* amorphous InGaZnO<sub>4</sub> quenched at 270 K/ps, O atom (bonded to 1 Ga and 2 Zn; 1.72 Å from the defect) at interstitial H (charge -1; as a hydroxyl; nearest metals Ga at 2.6 Å, Zn at 2.6 Å, Ga at 2.7 Å, Zn at 2.7 Å and In at 3.0 Å): LAK on r²SCAN geometries (remark: such values missed their lab check; a learned potential made the glass; it may ionize in a larger cell; metals trap two of the electrons, and in HSE06 such forms are almost never as stable as charge +1; includes a lasting rearrangement of the glass) quadrupole coupling C_Q of ¹⁷O 4.49 MHz